Calculated properties

GGA-PBEsol predicts that Pb on the Sb site (site 4 of 6) in a sheet of Sb₂SSeTe (1 in every 18 substituted) (remark: doubtful) has a work function Φ of 5.50 eV.
HISS predicts that the (100) surface plane of tetragonal Al₂ScSi [I4̄m2] (3.9 Å thick layer) has a work function Φ of 3.95 eV.
MS1 predicts that a (110)-oriented film of Pd₂ZrMg (≈9-Å-thick layer) has a work function Φ of 3.91 eV.
HSE gives the (100) surface plane of orthorhombic RuB [Immm] (4.3 Å thick layer) a work function Φ of 4.54 eV.
r²SCAN+SOC gives the (110) surface plane of tetragonal La₄Mg₃Ge [P4/mmm] (8.3 Å thick layer) a work function Φ of 3.24 eV.
HSE gives the (110) surface plane of monoclinic NiPtSb₄ [P2/m] (12.6 Å thick layer) a work function Φ of 4.76 eV.
rev-vdW-DF2 gives the (110) surface of Heusler ZrNi2Ga [Fm-3m] (10.7 Å film) a work function Φ of 4.08 eV.
GGA-PBEsol gives the (001) surface of Sc2InN [Cmcm] (4.5 Å film) a work function Φ of 3.32 eV.
r²SCAN+rVV10 predicts that the (010) surface plane of orthorhombic Hf₄O [Fdd2] (13.9 Å thick layer) has a work function Φ of 3.53 eV.
r²SCAN gives the (110) surface plane of monoclinic Hg₂Rb₄O [C2/m] (4.1 Å thick layer) a work function Φ of 2.11 eV.
rev-vdW-DF2 gives a (100) film of NiAu5 (about 13 Å thick ({100} on the underlying tetragonal axes)) a work function Φ of 5.33 eV.
GGA-PBEsol predicts that the (010) surface plane of orthorhombic RhZrGe [Pnma] (6.0 Å thick layer) (remark: doubtful: the cells may differ in a second way, such as a distortion that only some of them made, so their differences needn't come from the stated change) has a work function Φ of 4.33 eV.
GGA-PBEsol predicts that the (110) surface of VIrCuGa [F-43m] (18.9 Å film) has a work function Φ of 4.79 eV.
HSE gives the (101) surface of Cu2PSe4 [I-42m] (9.7 Å film) a work function Φ of 5.83 eV.
LDA gives a (0001)-oriented film of CuPt₂ (approximately 13 Å thick, with Au on the outermost Pt sites) (remark: doubtful) a work function Φ of 5.37 eV.
GGA-PBEsol gives a (0001)-oriented film of Co₉Nb₂Ta (with a thickness of about 12 Å, orientation given in the ordered crystal's own axes) a work function Φ of 4.88 eV.
HSE gives the (0001) surface plane of rhombohedral Pd₆La₂B [R3̄m] (15.4 Å thick layer) a work function Φ of 3.83 eV.
SOGGA predicts that the (100) surface of HfZrNb2Sn2 [I4mm] (8.0 Å film) has a work function Φ of 4.20 eV.
rev-vdW-DF2 gives the (110) surface of Hf5Pd3 [P4/mmm] (11.4 Å film) a work function Φ of 4.08 eV.
BEEF-vdW predicts that the (110) surface plane of monoclinic Y₄CTe₂ [C2/m] (10.9 Å thick layer) has a work function Φ of 2.87 eV.
HSE12 gives a (11-20) film of HfN (about 8 Å thick, with Mo for the outermost Hf) a work function Φ of 4.28 eV.
GGA-PBEsol gives a (101̄0)-oriented film of Mn₂Ge (approximately 14 Å thick, with Fe on the outermost Mn sites) a work function Φ of 4.76 eV.
r²SCAN gives the (110) surface plane of tetragonal Pd₅Fe₃ [P4/mmm] (3.8 Å thick layer) a work function Φ of 4.75 eV.
GGA-PBEsol gives the (010) surface plane of monoclinic SnRuLa₃ [P2₁/m] (3.6 Å thick layer) a work function Φ of 2.37 eV.
GGA-PBEsol gives the (101̄0) surface plane of hexagonal MnTi₆P₂ [P6̄2m] (17.6 Å thick layer) a work function Φ of 3.76 eV.
r²SCAN predicts that a (100)-oriented film of Ag₈Ge (approximately 9 Å thick, with Au on the outermost Ag sites) has a work function Φ of 4.90 eV.
r²SCAN predicts that the (001) surface plane of monoclinic Y₆Mg₂C [C2/m] (11.4 Å thick layer) has a work function Φ of 3.80 eV.
HSEsol predicts that the (111) surface plane of cubic Ga₂Sc₆N [Fm3̄m] (10.0 Å thick layer) has a work function Φ of 3.88 eV.
r²SCAN+D3(BJ)-ATM gives the (101) surface plane of tetragonal Au₃TiMg₂ [P4/mmm] (12.1 Å thick layer) a work function Φ of 3.97 eV.
GGA-PBEsol predicts that the (100) surface plane of orthorhombic NbTa₃N₄ [Imm2] (4.4 Å thick layer) has a work function Φ of 4.13 eV.
GGA-PBEsol gives the (100) surface plane of triclinic HgSnS₂ [P1̄] (3.7 Å thick layer) a work function Φ of 5.64 eV.
HSE predicts that a (100) film of CaPd2InGa (about 9 Å thick (on the ordered crystal's own axes)) has a work function Φ of 3.79 eV.